Computed values

Within B2GP-PLYP-D3(BJ)//ωB97X-D3(BJ), the gas-phase dissociative electron attachment e⁻ + ZrCl2(NEt2) → ZrCl2 + NEt2⁻ (remark: not checked against measurements) is found to have a thermochemical threshold energy at 0 K of 3.57 eV. Within B2GP-PLYP-D3(BJ)//ωB97X-D3(BJ), the gas-phase dissociative ionization e⁻ + ZnCpEt → ZnEt + Cp⁺ + 2 e⁻ (remark: not checked against measurements) is found to have a thermochemical threshold energy at 0 K of 11.24 eV. Within CCSD(T)//ωB97X-D3(BJ), the gas-phase dissociative electron attachment e⁻ + SiCpH → SiCp⁻ (rearranged) + H (remark: not checked against measurements; a ground state's spin is unsure) is found to have a thermochemical threshold energy at 0 K of 2.36 eV. Within B2GP-PLYP-D3(BJ)//ωB97X-D3(BJ), the gas-phase dissociative electron attachment e⁻ + GaBrI → GaI + Br⁻ (remark: not checked against measurements) is found to have a thermochemical threshold energy at 0 K of -1.56 eV. dissociative electron attachment to gas-phase CuCl(N$_{2}$) yielding Cl⁻ and Cu(N$_{2}$) was studied in r²SCAN-D4//ωB97X-D3(BJ) (remark: not checked against measurements; a ligand is only loosely held, with no true bond), where its thermochemical threshold energy at 0 K equals 1.63 eV. the gas-phase dissociative electron attachment e⁻ + Hf(EtCp)(NMe2)3 → Hf(NMe2)3 + EtCp⁻ was studied in r²SCAN-D4//ωB97X-D3(BJ) (remark: not checked against measurements), where its thermochemical threshold energy at 0 K equals 2.48 eV. the reaction YCl$_{2}$Br(g) + e⁻ → YClBr⁻(g) + Cl(g) was studied in PBE0-D3(BJ)//ωB97X-D3(BJ) (remark: not checked against measurements), where its thermochemical threshold energy at 0 K equals 3.83 eV. Within r²SCAN-D4//ωB97X-D3(BJ), dissociative electron attachment to gas-phase AuCl(PF$_{3}$) yielding Cl⁻ and Au(PF$_{3}$) (remark: not checked against measurements) is found to have a thermochemical threshold energy at 0 K of 0.98 eV. the electron-impact fragmentation of YCl$_{2}$Br gas into the cation YClBr⁺ and the atomic anion Cl⁻ was studied in PBE0-D3(BJ)//ωB97X-D3(BJ) (remark: not checked against measurements), where its thermochemical threshold energy at 0 K equals 8.27 eV. the gas-phase dissociative ionization e⁻ + SnMe2I → SnMe2 + I⁺ + 2 e⁻ was studied in B2GP-PLYP-D3(BJ)//ωB97X-D3(BJ) (remark: not checked against measurements), where its thermochemical threshold energy at 0 K equals 12.13 eV. the gas-phase dissociative electron attachment e⁻ + In(SH) → In + SH⁻ was studied in B2GP-PLYP-D3(BJ)//ωB97X-D3(BJ) (remark: not checked against measurements), where its thermochemical threshold energy at 0 K equals 1.06 eV. Within B2GP-PLYP-D3(BJ)//ωB97X-D3(BJ), the gas-phase dissociative electron attachment e⁻ + CH3Cl → CH3 + Cl⁻ (remark: not checked against measurements) is found to have a thermochemical threshold energy at 0 K of -0.07 eV. the gas-phase dissociative ionization e⁻ + MoO2EtCl → Mo(O)EtCl + O⁺ + 2 e⁻ was studied in ωB97M-V//ωB97X-D3(BJ) (remark: not checked against measurements; a ground state's spin is unsure), where its thermochemical threshold energy at 0 K equals 19.96 eV. the electron-impact fragmentation of NbF$_{4}$ gas into the cation NbF$_{3}$⁺ and the atomic anion F⁻ was studied in CCSD(T)//ωB97X-D3(BJ) (remark: not checked against measurements), where its thermochemical threshold energy at 0 K equals 10.68 eV. the gas-phase ion-pair formation e⁻ + SnH2(CO) → SnH(CO)⁺ + H⁻ + e⁻ was studied in B2GP-PLYP-D3(BJ)//ωB97X-D3(BJ) (remark: not checked against measurements), where its thermochemical threshold energy at 0 K equals 8.98 eV. Within r²SCAN-D4//ωB97X-D3(BJ), the C$_{2}$H$_{4}$⁺ + Ni(CO)$_{3}$ + 2e⁻ fragmentation channel of gas-phase Ni(C$_{2}$H$_{4}$)(CO)$_{3}$ under electron impact (remark: not checked against measurements) is found to have a thermochemical threshold energy at 0 K of 11.06 eV. the gas-phase ion-pair formation e⁻ + Ni(iPr-amd) → Ni⁻ + iPr-amd⁺ (rearranged) + e⁻ (iPr-amd: N,N'-diisopropylacetamidinato) was studied in ωB97M-V//ωB97X-D3(BJ) (remark: not checked against measurements), where its thermochemical threshold energy at 0 K equals 7.75 eV. Within B2GP-PLYP-D3(BJ)//ωB97X-D3(BJ), dissociative electron attachment to gas-phase AlBrI$_{2}$ yielding I⁻ and AlBrI (remark: not checked against measurements) is found to have a thermochemical threshold energy at 0 K of 0.43 eV. Within PBE0-D3(BJ)//ωB97X-D3(BJ), the electron-impact fragmentation of B(SH)$_{2}$ gas into the positive ion B(SH)⁺ and the negative ion SH⁻ (remark: not checked against measurements) is found to have a thermochemical threshold energy at 0 K of 10.49 eV. Within CCSD(T)//ωB97X-D3(BJ), the gas-phase DI channel e⁻ + TiHCl → 2e⁻ + TiH⁺ + Cl (remark: not checked against measurements) is found to have a thermochemical threshold energy at 0 K of 11.57 eV. Within r²SCAN-D4//ωB97X-D3(BJ), the gas-phase dissociative ionization e⁻ + Si(NMe2)3(NEtMe) → Si(NMe2)2(NEtMe) + NMe2⁺ + 2 e⁻ (remark: not checked against measurements; a ground state's spin is unsure; the ion is taken intact, though it has a lower isomer) is found to have a thermochemical threshold energy at 0 K of 12.44 eV. the reaction C$_{2}$F$_{5}$Cl(g) + e⁻ → C$_{2}$F$_{5}$⁻(g) + Cl(g) (parent molecule: chloropentafluoroethane) was studied in CCSD(T)//ωB97X-D3(BJ) (remark: not checked against measurements), where its thermochemical threshold energy at 0 K equals 1.71 eV. Within PBE0-D3(BJ)//ωB97X-D3(BJ), the gas-phase dissociative electron attachment e⁻ + OiPr → MeCHO + CH3⁻ (parent molecule: isopropoxyl radical) (remark: not checked against measurements) is found to have a thermochemical threshold energy at 0 K of 0.48 eV. the gas-phase dissociative ionization e⁻ + W(CO)5(CNMe) → W(CO)5 + CNMe⁺ + 2 e⁻ (CNMe: methyl isocyanide) was studied in PBE0-D3(BJ)//ωB97X-D3(BJ) (remark: not checked against measurements), where its thermochemical threshold energy at 0 K equals 13.46 eV.